Simulation summary

Crystal & Symmetry & System & Theory & Result \\
\hline
Y2ScInN4 & R-3m & - & GGA-PBEsol & unit cell dimension a 3.354 Å; unit-cell parameter c 32.17 Å \\
TiMo2ReS8 & #25 & - & PBE+D3(BJ) & unit cell dimension a 3.183 Å; lattice parameter b 11.66 Å; unit-cell parameter c 5.529 Å \\
KSnAs & P63mc & Bi substituting for Sn, 1 in 8 & r²SCAN & unit cell dimension a 4.179 Å; unit-cell parameter c 12.79 Å; mean distance between the dopant and its 3 nearest neighbours 2.803 Å; change in average atomic volume 1.772 % \\
Ga2NAs & #156 & - & r²SCAN & unit cell dimension a 3.587 Å; unit-cell parameter c 6.009 Å; density 5.665 g/cm³; ⟨dNN⟩ 2.095 Å; minimum atomic pair distance r_min 1.955 Å \\